Calculations on Hf substituting for Zr (site 4 of 4) in Zr<sub>4</sub>VCN<sub>4</sub> (space group #8) (1 in 12) with DFT-PBEsol yield a density of states within about 0.4 eV of the Fermi level of 0.388 states/eV per atom.
Calculations on Pt substituting for Ag (next to 12 Ag) in Ag<sub>2</sub>Al (space group #129) (1 in 16) with DFT-PBEsol (remark: doubtful) yield a density of states within about 0.4 eV of the Fermi level of 0.360 states/eV per atom.